* tetragonal Fe2 Ru1 V1 in P4/mmm: PET-OMat-S (machine-learned potential) elastic constant C44 115.2 GPa, Poisson's ratio (Hill average) 0.293, longitudinal speed of sound in a polycrystal 4.601 km/s, transverse speed of sound in a polycrystal 2.488 km/s, elastic Debye temperature 358.7 K
* tetragonal Co4 Fe4 Mn1 in I4/mmm: r2SCAN (remark: doubtful: it relaxed to a cell whose proportions differ from the given one's by over 8%) elastic constant C44 43.57 GPa, largest spin moment on one atom 3.470 μB
* cubic Hf1 Pd3 in Pm-3m: BEEF-vdW elastic constant C44 91.96 GPa, Poisson's ratio (Hill average) 0.296, longitudinal speed of sound in a polycrystal 4.654 km/s, transverse speed of sound in a polycrystal 2.505 km/s, elastic Debye temperature 327.9 K
* tetragonal Ge4 Ir5 Ru1 Ta2 in I4/mmm: MACE-MPA-0 (machine-learned potential) elastic constant C44 62.07 GPa, Poisson's ratio (Hill average) 0.380, longitudinal speed of sound in a polycrystal 4.776 km/s, transverse speed of sound in a polycrystal 2.100 km/s, elastic Debye temperature 287.5 K
* tetragonal Co1 Cu2 Hf1 Se4 in I-42m: PET-OMat-S (machine-learned potential) elastic constant C44 16.93 GPa, Poisson's ratio (Hill average) 0.404, longitudinal speed of sound in a polycrystal 3.692 km/s, transverse speed of sound in a polycrystal 1.482 km/s, elastic Debye temperature 176.0 K
* rhombohedral Bi1 Ca1 La1 O6 Zr1 in R3: SevenNet-0 (machine-learned potential) elastic constant C44 37.96 GPa, Poisson's ratio (Hill average) 0.289, longitudinal speed of sound in a polycrystal 4.672 km/s, transverse speed of sound in a polycrystal 2.545 km/s, elastic Debye temperature 338.8 K
* BaAg2GeSi in I4mm: PET-OMat-S (machine-learned potential) elastic constant C44 41.47 GPa, Poisson's ratio (Hill average) 0.265, longitudinal speed of sound in a polycrystal 3.884 km/s, transverse speed of sound in a polycrystal 2.196 km/s, elastic Debye temperature 256.3 K
* hexagonal Co4 Fe3 Pd1 in P-6m2: MACE-MPA-0 (machine-learned potential) elastic constant C44 40.92 GPa, Poisson's ratio (Hill average) 0.347, longitudinal speed of sound in a polycrystal 4.982 km/s, transverse speed of sound in a polycrystal 2.412 km/s, elastic Debye temperature 352.4 K
* trigonal Ca2 Cd1 O3 in P-3m1: SevenNet-0+D3(BJ) (machine-learned potential) elastic constant C44 54.44 GPa, Poisson's ratio (Hill average) 0.288, longitudinal speed of sound in a polycrystal 6.303 km/s, transverse speed of sound in a polycrystal 3.440 km/s, elastic Debye temperature 478.7 K
* NiAs-type CrS in P63/mmc, on the lattice of NbS: PET-OMat-S (machine-learned potential) elastic constant C44 22.37 GPa, Poisson's ratio (Hill average) -0.325, longitudinal speed of sound in a polycrystal 3.645 km/s, transverse speed of sound in a polycrystal 2.876 km/s, elastic Debye temperature 363.9 K
* LiSr2CuO4 in P4/mmm, on the lattice of LiSr2AgO4: PBEsol elastic constant C44 38.56 GPa, Poisson's ratio (Hill average) 0.276, longitudinal speed of sound in a polycrystal 5.300 km/s, transverse speed of sound in a polycrystal 2.950 km/s, elastic Debye temperature 409.8 K
* cubic Li1 Rh1 Sb1 Y1 in F-43m: r2SCAN elastic constant C44 65.25 GPa, Poisson's ratio (Hill average) 0.279, longitudinal speed of sound in a polycrystal 4.887 km/s, transverse speed of sound in a polycrystal 2.707 km/s, elastic Debye temperature 341.7 K